{"compound": "amorphous InGaZnO4 of low density (5.24 g/cm³)", "system": "O atom (bonded to 1 In and 2 Ga; 2.88 Å from the defect) at an O vacancy holding two H (charge +2; as one H on metal and a hydroxyl; the missing O was bonded to 2 In and 1 Ga; nearest metals Ga at 1.8 Å, In at 2.3 Å, In at 2.4 Å, Ga at 3.2 Å and In at 3.4 Å)", "method": "LAK on r²SCAN geometries", "remark": "such values missed their lab check; a learned potential made the glass", "¹⁷O quadrupolar coupling constant C_Q [MHz]": 4.41}